Simulation summary

| Crystal | System | Theory | Remark | Result |
|---|---|---|---|---|
| CH3CH2I on W(110) | - | rev-vdW-DF2 | this method missed its lab check | adsorption energy (negative if bound) -1.35 eV; formation energy (against CH4(g), HI(g) and H2(g)) -0.12 eV |
| MeOH adsorbed on amorphous HfO2 with 6.7 OH per nm² | adsorbed as the whole molecule, 0.84 per square nanometre | ωB97M-V//r2SCAN+rVV10 | not checked against measurements; one small patch, and a learned potential made the glass | adsorption energy (negative if bound) -1.11 eV |
| atomic N adsorbed on amorphous Al2O3 with 7.2 F per nm² | coverage of 0.90 nm⁻² | RPBE-D3//r2SCAN+rVV10 | not checked against measurements; one small patch, and a learned potential made the glass; the surface is metastable, as it has a lower form; a bond of the surface opens | adsorption energy (negative if bound) -2.11 eV; adsorption energy (against half a free N2 molecule) 2.95 eV |
| SiCl4 on clean Ta-terminated θ-TaN(0001) | adsorbed as the whole molecule, 1.12 per square nanometre | RPA@PBEsol//r2SCAN+rVV10 | not checked against measurements; the surface is metastable, as it has a lower form; at best metastable, as a reacted form is lower in r2SCAN+rVV10 | adsorption energy (negative if bound) -0.35 eV |
| SiH3(NiPr2) on fluorinated m-ZrO2(-111), surface F density 18.0 × 10¹⁴ cm⁻² | adsorbed as the whole molecule, 0.75 per square nanometre | HSE06-D3//r2SCAN+rVV10 | not checked against measurements; the surface is metastable, as it has a lower form; a bond of the surface opens | adsorption energy (negative if bound) -1.06 eV |
| SiH4 adsorbed on GaAs(110) with one OH on each top Ga and one H on each top As | adsorbed as the whole molecule, 0.74 per square nanometre | r2SCAN+rVV10 | not checked against measurements; the surface is metastable, as it has a lower form | adsorption energy (negative if bound) -0.24 eV |
| PH3 on Mo(110) bearing a (2×1) half layer of O at threefold sites | adsorbed as the whole molecule, 0.89 per square nanometre | r2SCAN+rVV10 | not checked against measurements | adsorption energy (negative if bound) -1.16 eV |
| atomic Cl adsorbed on 4H-SiC(0001), with one H on each top Si atom | coverage of 1.02 nm⁻² | RPBE-D3//r2SCAN+rVV10 | not checked against measurements; at best metastable, as a reacted form is lower in r2SCAN+rVV10; a bond of the surface opens | adsorption energy (negative if bound) -0.01 eV; adsorption energy (against half a free Cl2 molecule) 1.28 eV |
| O3 adsorption on Si0.5Ge0.5(100), each dimer OH-terminated at Si and H-terminated at Ge, in an alternating (zigzag) arrangement along the row | adsorbed as the whole molecule, 0.82 per square nanometre | HSE06-D3//r2SCAN+rVV10 | not checked against measurements; the gap nearly closes, so it's sensitive to the cell and method; one random arrangement of the alloy; at best metastable, as a reacted form is lower in r2SCAN+rVV10; a bond of the surface opens | adsorption energy (negative if bound) -1.00 eV |
| N2O adsorbed on Ru(0001) precovered with 1.3 dmpd per nm² | 1.59 nm² cell, dmpd: 2,4-dimethylpentadienyl | rev-vdW-DF2 | this method missed its lab check on clean surfaces | adsorption energy (negative if bound) -1.50 eV |
| SiHI3* on Si-terminated TiSi2(021) (C49 phase, cell with a < c < b) | - | r2SCAN+rVV10//rev-vdW-DF2 | the same calculation in rev-vdW-DF2 missed its lab check | adsorption energy (negative if bound) -0.56 eV; formation energy (against HI(g), SiH4(g) and H2(g)) -2.66 eV |
| Si(nPr)(OMe)3 adsorbed on β-Si3N4(0001) with 6.0 NH2 and 6.0 NH per nm² | adsorbed as the whole molecule, 0.67 per square nanometre | rev-vdW-DF2//r2SCAN+rVV10 | not checked against measurements | adsorption energy (negative if bound) -0.69 eV |
| Ru(C6H6)(chd) adsorbed on Al-terminated RuAl(100) | chd: 1,3-cyclohexadiene | RPBE//rev-vdW-DF2 | the same calculation in rev-vdW-DF2 missed its lab check | adsorption energy (negative if bound) 0.21 eV; formation energy (against Ru(s), CH4(g) and H2(g)) 15.54 eV |
| AlEt3 adsorbed on Si(100)-(2×1), with one H on each dimer atom | adsorbed as the whole molecule, 0.85 per square nanometre | RPBE-D3//r2SCAN+rVV10 | not checked against measurements; counts from the monomer, though the vapour can be largely dimers | adsorption energy (negative if bound) -0.62 eV |
| ZrCp(NMe2)3 adsorbed on TiN(111), with a full layer of O in the places of the next N | adsorbed as the whole molecule, 0.68 per square nanometre | rev-vdW-DF2 | not checked against measurements; an idealized termination; a bond of the surface opens | adsorption energy (negative if bound) -1.83 eV |
| AlCl3 adsorbate on a bare m-WO3(001) slab | adsorbed as the whole molecule, 0.92 per square nanometre | rev-vdW-DF2//r2SCAN+rVV10 | not checked against measurements; counts from the monomer, though the vapour can be largely dimers | adsorption energy (negative if bound) -1.76 eV |
| PH3 adsorbed on monolayer WS2 (freestanding) | adsorbed as the whole molecule, 0.72 per square nanometre | HSE06-D3//r2SCAN+rVV10 | not checked against measurements | adsorption energy (negative if bound) -0.30 eV |
| HCl adsorbed on bare InAs(110) | coverage 0.64 per nm², intact | RPBE-D3//r2SCAN+rVV10 | the same calculation in r2SCAN+rVV10 missed its lab check | adsorption energy (negative if bound) -0.44 eV |
| HCl on OH/H-terminated Ge(100)-(2×1), one of each per dimer, with the OH groups all on one side of the dimer row | adsorbed as the whole molecule, 0.78 per square nanometre | HSE06-D3//r2SCAN+rVV10 | not checked against measurements; at best metastable, as a reacted form is lower in r2SCAN+rVV10 | adsorption energy (negative if bound) -0.39 eV |
| PF3 on Si-terminated Mo3Si(110) | - | rev-vdW-DF2 | this method missed its lab check | adsorption energy (negative if bound) -1.44 eV; formation energy (against HF(g), PH3(g) and H2(g)) -2.84 eV |
| (3-dimethylaminopropyl)dimethylindium adsorbed on α-cristobalite SiO2(101) with 4.9 single silanols per nm² | adsorbed as the whole molecule, 0.61 per square nanometre | rev-vdW-DF2//r2SCAN+rVV10 | the same calculation in r2SCAN+rVV10 missed its lab check | adsorption energy (negative if bound) -0.70 eV |
| SiBr4 adsorbed on the bare (111) facet of Ir | adsorbed as the whole molecule, 0.98 per square nanometre | rev-vdW-DF2 | the same calculation in r2SCAN+rVV10 missed its lab check; at best metastable, as a reacted form is lower in r2SCAN+rVV10 | adsorption energy (negative if bound) -1.81 eV |
| pyrrole adsorbed on Co(0001), with a full layer of H in fcc hollows | adsorbed as the whole molecule, 1.19 per square nanometre | rev-vdW-DF2 | not checked against measurements | adsorption energy (negative if bound) -0.45 eV |
| HCN adsorbed on Si-terminated ZrSi2(021) (axes c < a < b) | - | optB88-vdW//rev-vdW-DF2 | the same calculation in rev-vdW-DF2 missed its lab check | adsorption energy (negative if bound) -1.79 eV; formation energy (against CH4(g), NH3(g) and H2(g)) 1.30 eV |
| ethylenediamine adsorbed on bare Cu(111) | coverage 1.14 per nm², intact | rev-vdW-DF2 | the same calculation in r2SCAN+rVV10 missed its lab check | adsorption energy (negative if bound) -1.19 eV |
| AlCl3 adsorbed on bare β-Mo2N(001) | coverage 0.69 per nm², intact | r2SCAN+rVV10 | this method missed its lab check; counts from the monomer, though the vapour can be largely dimers; the surface is metastable, as it has a lower form | adsorption energy (negative if bound) -3.32 eV |
| AlEt3 adsorbed on bare Ni(111) | adsorbed as the whole molecule, 1.20 per square nanometre | r2SCAN+rVV10 | this method missed its lab check; counts from the monomer, though the vapour can be largely dimers; at best metastable, as a reacted form is lower in r2SCAN+rVV10 | adsorption energy (negative if bound) -2.20 eV |
| acetic acid adsorbed on a free sheet of graphene | adsorbed as the whole molecule, 0.77 per square nanometre | RPBE-D3//r2SCAN+rVV10 | - | adsorption energy (negative if bound) -0.28 eV |
| Ga(CH3)3/MgO(100) (clean surface) | adsorbed as the whole molecule, 0.71 per square nanometre | rev-vdW-DF2//r2SCAN+rVV10 | not checked against measurements | adsorption energy (negative if bound) -1.05 eV |
| SiI4 on Si-terminated CoSi2(111) | - | r2SCAN+rVV10//rev-vdW-DF2 | the same calculation in rev-vdW-DF2 missed its lab check | adsorption energy (negative if bound) -0.72 eV; formation energy (against HI(g), SiH4(g) and H2(g)) -3.47 eV |
| NH3 adsorbed on the clean α-MoO3(010) surface | adsorbed as the whole molecule, 0.77 per square nanometre | rev-vdW-DF2//r2SCAN+rVV10 | - | adsorption energy (negative if bound) -0.28 eV |
| SiBrI3 on Si-terminated NbSi2(10-12) | - | r2SCAN+rVV10//rev-vdW-DF2 | the same calculation in rev-vdW-DF2 missed its lab check | adsorption energy (negative if bound) -0.80 eV; formation energy (against HBr(g), SiH4(g), HI(g) and H2(g)) -3.64 eV |